Computed values

Compound & System & Functional & Remark & Result \\
\hline
aqueous cleavage of the Si-O bond of Si(OH)2-O in the ring Si(OH)2O(Si(OH)2O)2 (a cluster model of strained SiO2) by F⁻ & 3 further explicit waters, etchant at 1 mol/L, associative path & LC-ωPBE-D3(BJ)/SMD//B3LYP-D4 & this method missed its lab check & ΔG_RC relative to isolated reactants (T = 25 °C) -8.3 kJ mol⁻¹; first transition-state free energy referenced to the reactants at infinite separation (silicon–fluorine bond formation, 25 °C) 37.5 kJ mol⁻¹; relative Gibbs energy of the intermediate adduct (25 °C, separated reactants taken as zero) 10.9 kJ mol⁻¹; Gibbs free energy of TS2 (Si–O bond cleavage) relative to the separated reactants at 25 °C 51.6 kJ mol⁻¹; Gibbs free energy change from the separated reactants to the product complex at 25 °C 20.9 kJ mol⁻¹ \\
the aqueous cleavage of the B-O bond of BF2-OSi(OH)3 (a cluster model of borosilicate glass) by F⁻ & 3 further explicit waters, etchant at 1 mol/L, associative path & LC-ωPBE-D3(BJ)/SMD//B3LYP-D4 & this method missed its lab check & ΔG_RC relative to isolated reactants (T = 25 °C) 20.5 kJ mol⁻¹; G(first intermediate, adduct) − G(separated reactants) at 25 °C -46.5 kJ mol⁻¹; ΔG of TS2 vs. separated reactants (H transfer, 25 °C) 24.6 kJ mol⁻¹; ΔG of the second intermediate vs. separated reactants (adduct, 25 °C) -1.5 kJ mol⁻¹; Gibbs energy of the third transition state relative to the separated reactants (B-F forms and B-O breaks, 25 °C) 62.1 kJ/mol; Gibbs free energy change from the separated reactants to the product complex at 25 °C -63.1 kJ mol⁻¹ \\
H3PO4-promoted Si–N hydrolysis of the silicon nitride model cluster Si(NH2)2F-NHSiH3 in water & 3 further explicit waters, etchant at 1 mol/L, associative path & ωB97M-V/SMD//B3LYP-D4 & this method missed its lab check & ΔG_RC relative to isolated reactants (T = 25 °C) 15.0 kJ mol⁻¹; first transition-state free energy referenced to the reactants at infinite separation (silicon–oxygen bond formation, 25 °C) 23.6 kJ mol⁻¹; G(first intermediate, adduct) − G(separated reactants) at 25 °C -17.5 kJ mol⁻¹; ΔG(TS2, 2 H transfers) vs. separated reactants at 25 °C -2.8 kJ mol⁻¹; ΔG of the second intermediate vs. separated reactants (adduct, 25 °C) -58.1 kJ mol⁻¹; Gibbs free energy of TS3 (Si-O bond formation) relative to the separated reactants at 25 °C -34.6 kJ mol⁻¹ \\
H3PO4-promoted Si–N hydrolysis of the silicon nitride model cluster Si(NHSiH3)(NH2)2-NHSiH3 in water & 3 further explicit waters, etchant at 1 mol/L, associative path & ωB97M-V/SMD//B3LYP-D4 & this method missed its lab check & ΔG_RC relative to isolated reactants (T = 25 °C) -13.9 kJ mol⁻¹; first transition-state free energy referenced to the reactants at infinite separation (silicon–oxygen bond formation, 25 °C) 17.4 kJ mol⁻¹; G(first intermediate, adduct) − G(separated reactants) at 25 °C 1.4 kJ mol⁻¹; ΔG of TS2 vs. separated reactants (H transfer, 25 °C) 12.8 kJ mol⁻¹; ΔG of the second intermediate vs. separated reactants (adduct, 25 °C) 11.8 kJ mol⁻¹; relative Gibbs energy of intermediate 3 (adduct, 25 °C, separated reactants = 0) -48.3 kJ mol⁻¹ \\